First-principles data

Calculations on orthorhombic TiTa14W [Cmmm] with DFT (r2SCAN) yield a calculated band gap of 0.00 eV.

With hybrid DFT (HSE06), we obtain for NaMnF3 [Pnma] a sizes of the largest moments within atomic spheres (Mn) of 4.26 μB.

With hybrid DFT (HSE06), we obtain for triclinic NaLi2Mn(CO3)(PO4) [P-1] a calculated least direct gap of 5.40 eV.

With DFT (r2SCAN), we obtain for V5Cr [Cmmm] a mean interband ε2 from 800 to 2500 nm of 32.

With DFT (r2SCAN), we obtain for Mg8IrAg2 [Immm] a resistivity times mean free path along worst axis of 24.6 ×10⁻¹⁶ Ω m².

With r2SCAN+rVV10, we obtain for tetragonal Cs3Li2Br3Cl2 [I4/mmm] a formation energy of -2.05 eV/atom.

Calculations on Ca3ReO6 [P21/c] with DFT (r2SCAN) yield a largest spin moment within a sphere of 0.41 μB and a best other order less best altermagnet of -15 meV per magnetic atom.

With r2SCAN+rVV10, we obtain for monoclinic C7H6N4 [P2_1/c] a formation energy of 0.11 eV/atom.